DFT results

[r²SCAN] orthorhombic SrWON2 (Pmc2_1): mean electron mass = 0.51 m_e
[r²SCAN] tetragonal TaO(PO4): mean electron mass = 1.90 m_e
[r²SCAN] monoclinic Nd2Si2O7 (P2_1/c): mean electron mass = 2.30 m_e
[r²SCAN+rVV10] orthorhombic CuSiO3 (Pmma): mean electron mass = 11.00 m_e
[r²SCAN] SrB2S3O13 (Pnma): mean electron mass = 0.58 m_e
[r²SCAN] tetragonal CsAcF4 (P4/mmm): mean electron mass = 0.56 m_e
[r²SCAN+rVV10] NH4(HCl)4Cl (I41/a): mean electron mass = 0.50 m_e
[r²SCAN] orthorhombic AgPtRhO4 (Imma): mean electron mass = 0.84 m_e
[r²SCAN+rVV10] triclinic C49H26 (P1): mean electron mass = 3.90 m_e
[r²SCAN] RbNaPdF6 (P312): mean electron mass = 25.00 m_e
[r²SCAN+rVV10] Sr2ZnSe3 (Pnma): mean electron mass = 0.38 m_e
[r²SCAN] monoclinic MgMo2O7 (P2_1): mean electron mass = 9.00 m_e